DFT results

[r2SCAN] Cu in Fm-3m, No. 225, substitutional Si-Ti pair (both on Cu sites), 108 atoms in the defect-free supercell (remark: this method missed its lab check on indium's pairs in Cu and Ag): E_bind for the most energetically favourable geometry found (positive if bound) = 0.087 eV
[PBEsol on rescaled r²SCAN geometries] NiSi in Pnma, No. 62, N-O pair (both atoms off-center substitutionals on Ni sites), MnP-type, 96 sites, relaxed pair distance 4.03 Å, unrelaxed site spacing 2.69 Å, sharing no host nearest neighbours, N neighbours 3 Si + 1 Ni, O neighbours 3 Si (remark: not checked against measurements; may include binding to the vacancies beside the guests; the interaction reaches far, so further shells and periodic images may matter): binding energy Eb (positive values indicate an attractive interaction) = -0.102 eV
[r2SCAN] Rh in Fm-3m, Ru-O pair (Ru on Rh's site and interstitial O), 108-site supercell (remark: not checked against measurements): E_bind for the most energetically favourable geometry found (positive if bound) = 0.140 eV
[RPBE on rescaled r²SCAN geometries] Ru in P6_3/mmc, No. 194, H_i-O_i defect pair, 96-site supercell, H–O distance 4.14 Å, no shared host neighbors, H coordinated by 6 Ru and O by 4 Ru (remark: not checked against measurements): binding energy Eb (positive values indicate an attractive interaction) = -0.002 eV